SrCa3Au4Sb4 (No. 42) | PET-OMAD-S (machine-learned potential) (remark: doubtful: the cell and its end members may not have kept one structure) | mixing energy relative to SrAuSb and CaAuSb in the P-6m2 structure: 2.243 meV atom⁻¹